First-principles data

When a suspended (111)-oriented film, 1.69 nm in thickness, of hafnium mononitride (Fm-3m) (13 atomic layers, both faces Hf-terminated, in a competing nonmagnetic state) is calculated with RPBE on rescaled r2SCAN geometries (remark: functionals differ widely on its moments), the energy per 13-atom cell above the magnetic state with local moments of up to 0.3 μB totaling 0.58 μB is 0.013 eV.